Computed values

GaMoTe2S in R3m
functional: r²SCAN+rVV10
density: 6.20 g/cm³
energy above competing phases: 69 meV/atom
cohesive energy: 3.89 eV/atom

ordered Ni2Ge0.5Si0.5 in P-6m2, hexagonal
functional: r2SCAN
density: 8.38 g/cm³
energy above competing phases: 60 meV/atom
cohesive energy: 4.87 eV/atom
states at Fermi level: 0.58 per eV per atom

RbY20Ge18Te2 in Cmmm, orthorhombic
functional: r2SCAN
density: 5.71 g/cm³
energy above competing phases: 44 meV/atom
cohesive energy: 4.85 eV/atom
states at Fermi level: 0.47 per eV per atom

Ni3PdAu2 in C2/m, monoclinic
functional: r2SCAN
density: 13.50 g/cm³
energy above competing phases: 161 meV/atom
cohesive energy: 4.04 eV/atom
states at Fermi level: 0.73 per eV per atom

LaNb7O12 in P21/c, monoclinic
functional: r2SCAN
density: 6.53 g/cm³
energy above competing phases: -7 meV/atom
cohesive energy: 6.95 eV/atom

Cu17Te3S10 in C2, monoclinic
functional: r2SCAN
density: 5.65 g/cm³
energy above competing phases: 27 meV/atom
cohesive energy: 3.63 eV/atom
states at Fermi level: 0.64 per eV per atom

LiZn2InS4 in I-4, tetragonal
functional: r²SCAN+rVV10
density: 3.82 g/cm³
energy above competing phases: 7 meV/atom
cohesive energy: 3.53 eV/atom

KCa2La2Fe2TiSbO12 in P-1, triclinic
functional: r2SCAN
density: 5.03 g/cm³
energy above competing phases: 27 meV/atom
cohesive energy: 5.78 eV/atom

CuSbSe in Pnma, orthorhombic
functional: r2SCAN
density: 5.90 g/cm³
energy above competing phases: 0 meV/atom
cohesive energy: 3.16 eV/atom
states at Fermi level: 0.02 per eV per atom

RuSi64 in P-43m, cubic
functional: r2SCAN
density: 2.44 g/cm³
energy above competing phases: 50 meV/atom
cohesive energy: 4.67 eV/atom

Cs2RbCuWTeS4 in P21/m, monoclinic
functional: r²SCAN+rVV10
density: 4.12 g/cm³
cohesive energy: 3.98 eV/atom

TiMnSb in P4/nmm, tetragonal
functional: r2SCAN
density: 6.41 g/cm³
energy above competing phases: 25 meV/atom
cohesive energy: 3.86 eV/atom
states at Fermi level: 0.62 per eV per atom

TiF6 in C2/m, monoclinic
functional: r²SCAN+rVV10
density: 3.10 g/cm³
cohesive energy: 3.84 eV/atom

FeB2 in Pnma
functional: r2SCAN
density: 5.90 g/cm³
cohesive energy: 5.65 eV/atom

La47NbAl16 in I4/mmm, no spin
functional: r2SCAN
density: 5.97 g/cm³
cohesive energy: 4.09 eV/atom
states at Fermi level: 1.115 per eV per atom

Li2SrSiSe4 in I-42m
functional: r2SCAN
density: 3.90 g/cm³
energy above competing phases: -22 meV/atom
cohesive energy: 3.86 eV/atom